Crystal & System & Theory & Remark & Result \\
\hline
Mo(PF$_3$)$_4$ on the Si-terminated (110) surface of Mo$_3$Si & - & r2SCAN+rVV10//rev-vdW-DF2 & the same calculation in rev-vdW-DF2 missed its lab check & formation energy (reference phases: Mo(s), HF(g), PH$_3$(g), H$_2$(g)) -10.17 eV \\
oxygen interstitial in melt-quenched amorphous InGaZnO$_4$ (3 K/ps) & at a site where it rests at charge 0 as a peroxide ion, with O bonded to Ga at 1.93 Å, Ga at 1.94 Å, and O bonded to In at 2.25 Å, Zn at 2.38 Å, Fermi level at the conduction band minimum, against ½O2 & HSE06 & a learned potential made the glass; not checked against measurements, and a related check on crystals missed; a single hole may be bound too weakly; one site in one model & formation energy at charge -1 0.49 eV \\
adsorbed AlClI$_3$ on Al/Rh-terminated RhAl(110) & - & rev-vdW-DF2 & this method missed its lab check; some starts fell apart, so it may be short-lived & formation energy (reference phases: Al(s), HCl(g), HI(g), H$_2$(g)) -6.65 eV \\
oxygen vacancy in amorphous In–Zn–O (In:Zn = 1:5) & mean over sites, Fermi level at the conduction band minimum, against ½O2 & HSE06 (relaxed in HSE06) & a learned potential made the glass; not checked against measurements; some of its traps are shallow in r2SCAN, and may ionise in a larger cell & formation energy at charge 0 3.49 eV \\
cyclo[CCH2CH2CHCHCHCH2CH] adsorbed on Al-terminated θ-CuAl2(001) & - & r2SCAN+rVV10//rev-vdW-DF2 & the same calculation in rev-vdW-DF2 missed its lab check & formation energy relative to CH$_4$(g) and H$_2$(g) 8.68 eV \\
a-In-Ga-O (In:Ga = 3:1) containing an O_i defect & at a site where it rests at charge 0 as a peroxide ion, with O bonded to In at 2.11 Å, In at 2.13 Å, and O bonded to In at 2.12 Å, Ga at 2.14 Å, Fermi level at the conduction band minimum, against ½O2 & HSE06 & a learned potential made the glass; not checked against measurements, and a related check on crystals missed; a single hole may be bound too weakly; one site in one model & formation energy at charge -1 1.02 eV \\
CNH2 adsorbed on Al-terminated RuAl(100) & - & optB88-vdW//rev-vdW-DF2 & the same calculation in rev-vdW-DF2 missed its lab check & formation energy (gas-phase references: CH$_4$, NH$_3$, H$_2$) 2.17 eV \\
a-In-Ga-Zn-O (In:Ga:Zn = 1:3:6) containing an F_i defect & at a site where it rests at charge -1 as a fluoride ion, with F bonded to Zn at 2.07 Å, Ga at 2.17 Å, In at 2.26 Å, Zn at 2.27 Å, Fermi level at the conduction band minimum, against ½F2 & DD-PBE0 & a learned potential made the glass; not checked against measurements; one site in one model & formation energy at charge -1 -3.74 eV \\